Computed values

Q: What does PBEsol give for a neutral Li interstitial in Ba3InS4Cl [I4/mcm] (36-atom cell)?
A: The total spin magnetic moment of the cell is 1 μ_B and the maximum atom-resolved spin moment is 0.142 μ_B.

Task: estimate the SCAN+rVV10 result for a neutral Ti vacancy in TiN3Cl3 [P-1] (28-atom cell).
Answer: total spin magnetic moment of the cell 2 μ_B and maximum atom-resolved spin moment 0.394 μ_B

Task: estimate the r2SCAN result for As substituting for Te in RbAuTe [P63/mmc] (1 in 8) (remark: doubtful).
Answer: total spin magnetic moment of the cell 0.241 μ_B and maximum atom-resolved spin moment 0.022 μ_B

Task: estimate the LDA result for Br_Fe (site 2 of 2) in FeSi2 [Cmce, #64] (1 out of 16).
Answer: total spin magnetic moment of the cell 0.917 μ_B and maximum atom-resolved spin moment 0.245 μ_B

Q: What does PBEsol give for F_O in Cs2MoOBr5 [I4mm, #107] (1 out of 4)?
A: The total spin magnetic moment of the cell is 5 μ_B and the maximum atom-resolved spin moment is 1.100 μ_B.

Q: What does PBEsol give for neutral Va_As in ordered AlP0.75As0.25 [Pmm2, #25] (32-atom supercell)?
A: The total spin magnetic moment of the cell is 0.926 μ_B and the maximum atom-resolved spin moment is 0.062 μ_B.

Q: What does HSE06 give for Au_Pt (6-fold site) in PuPt5 [F-43m, #216] (1 out of 20) (remark: not the ground state; doubtful)?
A: The total spin magnetic moment of the cell is 16.9 μ_B.

Task: estimate the LDA result for P_Se (site 2 of 2) in ordered Mg0.5Zn0.5Se [Pmc21, #26] (1 out of 16).
Answer: total spin magnetic moment of the cell 0.936 μ_B and maximum atom-resolved spin moment 0.501 μ_B

Task: estimate the PBEsol result for neutral H_i in PbTi2SnO6 [Amm2, #38] (30-atom supercell) (remark: doubtful: the moment doesn't fit the electron count, so bands are partly filled on this k-mesh).
Answer: total spin magnetic moment of the cell 0.557 μ_B and maximum atom-resolved spin moment 0.108 μ_B

Q: What does PBEsol give for Ta_W (5-fold site) in La2W2O9 [P-1, #2] (1 out of 4)?
A: The total spin magnetic moment of the cell is 1 μ_B and the maximum atom-resolved spin moment is 0.372 μ_B.

Q: What does rVV10 give for a neutral Cl vacancy (2-fold site) in NbCl3Br [C2/m] (30-atom cell)?
A: The total spin magnetic moment of the cell is 1 μ_B and the maximum atom-resolved spin moment is 0.135 μ_B.

Q: What does PBEsol give for P_C in YMnC2 [P63/mmc, #194] (1 out of 16) (remark: doubtful)?
A: The total spin magnetic moment of the cell is 12.9 μ_B.

Q: What does PBEsol+D3(BJ) give for Sb substituting for Si in MgCu2SiS4 [Pmn21] (1 in 4) (remark: doubtful: the moment doesn't fit the electron count, so bands are partly filled on this k-mesh)?
A: The total spin magnetic moment of the cell is 0.892 μ_B and the maximum atom-resolved spin moment is 0.121 μ_B.

Q: What does r2SCAN give for Pb_Ga (site 2 of 2) in Ga3Al4BN8 [Cm, #8] (1 out of 12)?
A: The total spin magnetic moment of the cell is 1 μ_B and the maximum atom-resolved spin moment is 0.218 μ_B.

Task: estimate the PBEsol result for In_Mg in ordered Mg0.25Cd0.75Po [I-42m, #121] (1 out of 4) (remark: doubtful).
Answer: total spin magnetic moment of the cell 0.459 μ_B and maximum atom-resolved spin moment 0.066 μ_B

Task: estimate the SOGGA result for neutral Na_i in Na2TiF6 [P-31m, #162] (27-atom supercell).
Answer: total spin magnetic moment of the cell 1 μ_B and maximum atom-resolved spin moment 0.308 μ_B

Task: estimate the r2SCAN+rVV10 result for Cr substituting for Ti in rutile TiO2 [P42/mnm] (1 in 8).
Answer: total spin magnetic moment of the cell 2 μ_B and maximum atom-resolved spin moment 1.698 μ_B

Q: What does HSE06 give for Cu_Ni in BaCo3NiO8 [R-3m, #166] (1 out of 4)?
A: The total spin magnetic moment of the cell is 7 μ_B and the maximum atom-resolved spin moment is 1.049 μ_B.

Task: estimate the TM result for a neutral Xe interstitial in Y2NiF8 [C2/m] (33-atom cell).
Answer: total spin magnetic moment of the cell 6 μ_B and maximum atom-resolved spin moment 1.744 μ_B

Task: estimate the r2SCAN+D3(BJ)-ATM result for Bi_Ca (site 1 of 3) in CaSiO3-walstromite (1 out of 6).
Answer: total spin magnetic moment of the cell 1 μ_B and maximum atom-resolved spin moment 0.243 μ_B

Q: What does vdW-DF2 give for neutral Va_Fr in Fr2LiInCl6 [Fm-3m, #225] (30-atom supercell) (remark: doubtful: the moment doesn't fit the electron count, so bands are partly filled on this k-mesh)?
A: The total spin magnetic moment of the cell is 0.624 μ_B and the maximum atom-resolved spin moment is 0.075 μ_B.

Task: estimate the r2SCAN result for neutral Pb_i in K2PbCr2O8 [R-3m, #166] (26-atom supercell).
Answer: total spin magnetic moment of the cell 2 μ_B and maximum atom-resolved spin moment 0.767 μ_B

Q: What does r2SCAN give for Co substituting for Cu in Ti3Cu2Al [P4/mmm] (1 in 8) (remark: doubtful)?
A: The total spin magnetic moment of the cell is 1.76 μ_B.

Task: estimate the PBEsol result for Au_Zn in RbLiZnO2 [C2/m, #12] (1 out of 6).
Answer: total spin magnetic moment of the cell 1 μ_B and maximum atom-resolved spin moment 0.276 μ_B

Task: estimate the PBEsol result for Fe_Al in beta-Al2TiO5 [Cmcm, #63] (1 out of 12).
Answer: total spin magnetic moment of the cell 5 μ_B and maximum atom-resolved spin moment 3.781 μ_B

Q: What does LDA give for As_Se (site 1 of 4) in PbCd3Se4 [Pm, #6] (with 6.25% arsenic) (remark: doubtful)?
A: The total spin magnetic moment of the cell is 0.082 μ_B and the maximum atom-resolved spin moment is 0.014 μ_B.

Q: What does r2SCAN give for Cd substituting for Zr in ZrO2 [P42/nmc] (1 in 16)?
A: The total spin magnetic moment of the cell is 2 μ_B and the maximum atom-resolved spin moment is 0.235 μ_B.

Q: What does HLE17 give for As_Se (site 6 of 6) in ordered Mg0.375Cd0.625Se [Pm, #6] (1 out of 16)?
A: The total spin magnetic moment of the cell is 0.990 μ_B and the maximum atom-resolved spin moment is 0.370 μ_B.

Q: What does r2SCAN+rVV10 give for Cu substituting for Ca in CaSnO3 [R-3] (1 in 8)?
A: The total spin magnetic moment of the cell is 1 μ_B and the maximum atom-resolved spin moment is 0.662 μ_B.

Task: estimate the PBEsol result for Ba_K in ordered Cs0.5K0.5O [C2/c, #15] (1 out of 8) (remark: doubtful).
Answer: total spin magnetic moment of the cell 0.103 μ_B and maximum atom-resolved spin moment 0.002 μ_B

Q: What does MS2 give for Ge_B in Ba2BO3Br [P-3m1, #164] (1 out of 6)?
A: The total spin magnetic moment of the cell is 1 μ_B and the maximum atom-resolved spin moment is 0.288 μ_B.

Task: estimate the revTPSS result for a neutral Cd vacancy in CdO [Pm-3n] (24-atom cell).
Answer: total spin magnetic moment of the cell 2 μ_B and maximum atom-resolved spin moment 0.262 μ_B